DFT results

ωB97M-V/SMD//B3LYP-D4 with no outer waters predicts that aqueous-phase [Mg(C₂H₄NO₂)(OH)(H₂O)₃] (octahedral, singlet, ligand bound by 1 amine N and 1 carboxyl O; ligand, in any protonation state: glycinate) has a Mg–ligand Wiberg bond order (carboxyl O donor) of 0.10, a Mg–N(amine) Wiberg bond index of 0.10, a Mg–OH Wiberg bond index of 0.13, a minimum Mg–water Wiberg bond order of 0.06 and a maximum Mg–OH₂ Wiberg bond index of 0.09.